DFT results

| crystal | symmetry | case | functional | near-Fermi-level density of states (DOS, window half-width ≈ 0.2 eV) [states/eV per atom] | strain energy [meV/atom] | mean biaxial stress (tension positive) [GPa] |
|---|---|---|---|---|---|---|
| Pd2Ni2GeSi3 | Pm | +1.5% biaxial strain in the (001) plane | WC | 0.293 | 3.737 | 2.865 |